- FeO6Rb2Se2 (#166), neutral Fe-on-Se antisite defect, 44-atom cell, from the pure elements: vdW-DF-cx (remark: doubtful: it includes the strain energy of another functional's geometry) formation energy E_f -1.52 eV
- magnesium aluminate (#141), Se-for-Mg substitution, 1 in 4: PBE0-1/3 computed maximum bandgap in the neighbourhood of the Fermi energy 4.967 eV, computed HOMO-LUMO gap 4.967 eV
- AsIn3P2 (#186), (10-10) surface, 7.3 Å film: HSEsol E_vac − E_CBM 3.84 eV
- CaY2Ru (P4/mmm): DFT (PBEsol) formation energy per atom -0.18 eV per atom
- bismuth indate (#161), Ga-for-In substitution, 1 in 8: DSH computed maximum bandgap in the neighbourhood of the Fermi energy 4.846 eV, computed HOMO-LUMO gap 4.846 eV
- BaGeP2 (#122), (110) surface, 15.2 Å film: HISS E_vac − E_CBM 2.65 eV
- B2CrMg2MnY4 (#139): HSE06 hybrid DFT (remark: doubtful: the cell and its end members may not have kept one structure) formation energy referenced to the P4/mmm phases of MgY2CrB and MgY2MnB -6.086 meV/atom
- Al2C3N3Ti8 (#156): PET-OMat-S (machine-learned potential) Hill shear modulus 128.7 GPa, Young's modulus (Voigt–Reuss–Hill average) 311.2 GPa, second-order elastic constant C11 357.2 GPa, second-order elastic constant C12 93.02 GPa, second-order elastic constant C13 92.68 GPa, second-order elastic constant C33 332.5 GPa
- HfIrCuAl (F-43m), (110) surface, 6.6 Å film: r2SCAN+SOC computed energy band gap 0.00 eV
- In6AlP6Sb (R3m), neutral P vacancy (site 1 of 6), 42-atom cell: DFT (PBEsol) (remark: doubtful: it relaxed to a cell whose proportions differ from the given one's by over 8%) computed HOMO-LUMO gap 0.000 eV
- CdPd (#123), (110) surface, 8.5 Å film: mBEEF (remark: doubtful: it includes the strain energy of another functional's geometry) surface energy 0.99 J m⁻²
- N3NbTa2 (#174), Mo-for-Nb substitution, 1 in 6: r2SCAN meta-GGA density of electronic states g(E) within roughly 0.4 eV on either side of the Fermi level 0.179 states/eV per atom